SevenNet-0 (machine-learned potential) gives Hf4N4TiZr in P2/m, #10 a shear modulus (Hill average) of 43.86 GPa, a Young's modulus (Hill average) of 122.5 GPa, a highest zone-centre vibration of the computed cell of 553.9 cm⁻¹, an energy of mixing from Hf2ZrN2 and Hf2TiN2 in the R-3m structure of 13.98 meV/atom, a Poisson's ratio (Hill average) of 0.396 and a longitudinal speed of sound in a polycrystal of 4.800 km/s.
PET-OMAD-S (machine-learned potential) predicts that AlBi4Ga6P3 in R3m, #160 has a shear modulus (Hill average) of 22.13 GPa, a Young's modulus (Hill average) of 58.05 GPa, an elastic constant C11 of 80.06 GPa, an elastic constant C12 of 35.34 GPa, an elastic constant C13 of 33.02 GPa and an elastic constant C33 of 101.2 GPa.